Computed values

[DLPNO-CCSD(T)/CBS//B3LYP-D4 plus ωB97M-V/SMD solvation] aqueous Si–Si hydrolysis of the silicon model cluster SiH(SiH3)2–SiH3, 1 extra explicit H2O, pure water with no added etchant, direct, adduct-free (remark: this method missed its lab check; a structure keeps a stray imaginary mode): transition-state Gibbs energy measured from the separated reactants, for formation of the Si-O bond, breaking of the Si-Si bond and transfer of H, 25 °C = 177.9 kJ/mol
[PBE0-D3(BJ)/SMD//B3LYP-D4] Si-Si bond scission of SiH3-SiH3 by water in aqueous solution (silicon cluster model), no explicit water beyond the model, etchant concentration 1 mol·L⁻¹, direct mechanism, no adduct formed (remark: this method missed its lab check): transition-state Gibbs energy measured from the separated reactants, for formation of the Si-O bond, breaking of the Si-Si bond and transfer of H, 25 °C = 174.6 kJ/mol, G(product complex) − G(separated reactants) at 25 °C = -38.5 kJ/mol
[DLPNO-CCSD(T)/CBS//B3LYP-D4 plus ωB97M-V/SMD solvation] aqueous oxidation of the Si-Si bond of SiH3-SiH3 (a cluster model of silicon) by H2O2 with H3O⁺, 3 additional explicit water molecules, 1 M preassociated etchant, single-step oxidation (remark: this method missed its lab check): relative Gibbs energy of the TS referenced to separated reactants (2 Si-O bonds formed, Si-Si bond broken, O-O bond broken, 2 H transferred, 25 °C) = 135.5 kJ/mol
[ωB97M-V/C-PCM//B3LYP-D4] water-phase oxidation of Ge-H in the SiGe model cluster GeH2(SiH3)-H by H2O2 with HCl, 3 additional explicit water molecules, 1 M preassociated etchant, single-step oxidation (remark: this method missed its lab check; probably too high, as this functional overestimates saddles with a long O-O bond): Gibbs free energy of the transition state (Ge–O and H–O formation, Ge–H and O–O cleavage) relative to the separated reactants at 25 °C = 132.7 kJ/mol
[r2SCAN-D4/SMD//B3LYP-D4] aqueous-phase Si–Br bond breaking induced by the OH⁻ ion in Si(SiH3)3–Br (model cluster for halogen-etched silicon), 1 additional explicit water molecule(s), etchant 1 mol/L, direct mechanism without adduct (remark: this method missed its lab check; no saddle was found, so a constrained structure stands in for it; in ωB97M-V/SMD it lies below a neighboring minimum, so is no barrier from that side; with so few waters the separated reactants lie too high, so the etchant seems too reactive): activation free energy with respect to the isolated reactants at 25 °C (Si–Br scission with Si–O formation and H transfer) = 27.3 kJ/mol
[ωB97M-V/C-PCM//B3LYP-D4] reaction in which aqueous peracetic acid oxidizes the germanium–hydrogen bond of the Ge(GeH3)(SiH3)2-H cluster model for SiGe, +3 explicit H2O, 1 M etchant, 1-step oxidation (remark: this method missed its lab check; probably too high, as this functional overestimates saddles with a long O-O bond): Gibbs free energy of the transition state (Ge–O and H–O formation, Ge–H and O–O cleavage) relative to the separated reactants at 25 °C = 136.4 kJ/mol
[r2SCAN-D4/SMD//B3LYP-D4] hydrolysis of the Ta–O bond in the Ta2O5 cluster model TaO(OH)2-OTaO(OH)2 by H2O in aqueous solution, hydrolysis route, +1 explicit H2O, neat water (remark: this method missed its lab check; in ωB97M-V/SMD it lies below a neighboring minimum, so is no barrier from that side; includes the metal's uptake of water; the metal may hold too few waters; forms with a further bridge, which can be much lower, were left out): free energy change from the separate reactants to the Ta-O bond-breaking transition state at 25 °C = 4.1 kJ/mol
[ωB97M-V/C-PCM//B3LYP-D4] aqueous Si-Si bond oxidation reaction Si(SiH3)(OH)2-SiH3 + H2O2 (cluster model of silicon), single-step oxidation, etchant concentration 1 mol L⁻¹, no added explicit H2O (remark: this method missed its lab check; probably too high, as this functional overestimates saddles with a long O-O bond): relative Gibbs energy of the TS referenced to separated reactants (2 Si-O bonds formed, Si-Si bond broken, O-O bond broken, H transferred, 25 °C) = 136.3 kJ/mol
[ωB97M-V/SMD//B3LYP-D4] the aqueous oxidation of the Ge-Ge bond of GeH(GeH3)2-GeH3 (a cluster model of germanium) by H2SO5, 3 further explicit waters, etchant at 1 mol/L, its parts already together, one-step oxidation (remark: this method missed its lab check; probably too high, as this functional overestimates saddles with a long O-O bond): Gibbs energy of the transition state relative to the separated reactants (2 Ge-O bonds form, Ge-Ge breaks and O-O breaks, 25 °C) = 143.5 kJ/mol
[LC-ωPBE-D3(BJ)/SMD//B3LYP-D4] aqueous Ta–O hydrolysis (cluster: TaO(OH)2-OTaO(OH)2, model for: Ta2O5, reagent: H2O, assisting species: NH3), 3 additional explicit water molecules, 1 M etchant, hydrolysis (remark: this method missed its lab check; no saddle was found, so a constrained structure stands in for it; includes the metal's uptake of water; the metal may hold too few waters; forms with a further bridge, which can be much lower, were left out): free energy change from the separate reactants to the Ta-O bond-breaking transition state at 25 °C = -59.7 kJ/mol
[LC-ωPBE-D3(BJ)/SMD//B3LYP-D4] neutral hydrolysis in water of the Y–O bond in the Y silicate cluster model Y(OH)2(H2O)–OSi(OH)3, extra explicit H2O: 3, medium: pure water, reaction: hydrolysis (remark: this method missed its lab check; includes the metal's uptake of water; the metal may hold too few waters; forms with a further bridge, which can be much lower, were left out): free energy change from the separate reactants to the Y-O bond-breaking transition state at 25 °C = -9.5 kJ/mol